an isolated Ti atom on F–Si(111) with one F bonded to every outermost Si atom was studied in r²SCAN+rVV10 (remark: this method missed its lab check on metal adatoms; may depend on the cell and k-mesh; an idealized termination; one such structure, met by chance), where its adsorption energy from the free atom, once it has entered or rearranged the surface equals -3.943 eV.
Within HSE06, substitutional Tc on the Hf site in baddeleyite-type HfO2 (charge +1, spin 1, about C1 symmetry, nucleus: O with 1 Tc at 2.06 Å and 3 Hf at 2.17 to 2.28 Å, 2.06 Å from the atom with the most spin) is found to have a ¹⁷O A_iso of -1.44 MHz, an electron–nuclear dipolar coupling constant T for ¹⁷O (A∥ = A_iso + 2T) of -3.20 MHz, an oxygen-17 quadrupole coupling constant (QCC) of -4.19 MHz, an asymmetry parameter η of 0.24, a spin-up minus spin-down electron count in the atom's Voronoi cell of 0.038 electrons and a PAW-sphere p spin population of the atom of 0.015 electrons.